compound & space group & case & method & result & measured \\
\hline
TiCoNi2Al2 & P3m1 & (11-20) surface, 8.2 Å film & DFT (PBE) & work function 4.54 eV & - \\
CoSbS & P213 & - & DFT (r2SCAN) & lattice constant a 5.827 Å & a = 5.844 Å (ullmannite type, 298 K, high-pressure modification) \\